Simulation summary

| Crystal | Case | Theory | Remark | Arrhenius activation energy of molecular desorption at 250 °C [eV] | log10 of the rate constant for non-dissociative desorption in s⁻¹ at 150 °C | log10 of the rate constant for non-dissociative desorption in s⁻¹ at 250 °C | log10 of the rate constant for non-dissociative desorption in s⁻¹ at 350 °C |
|---|---|---|---|---|---|---|---|
| amorphous SiO2 with 4.1 OH per 100 Å² of surface | (cyclopentadienyl)tris(dimethylamido)hafnium adsorbed on a full inhibitor layer of 1,2,4-triazole (bound by triazole + OH* → C2H2N3* + H2O; 3.4 per nm²), less one molecule per cell,, 1.45 nm² cell | transition-state theory on HSE06-D3(BJ)//r2SCAN+rVV10 | not checked against measurements; one patch of a glass that a learned potential made; the slab has a lower form; with estimated vibrations | 0.87 | 8.7 | 10.7 | 12.1 |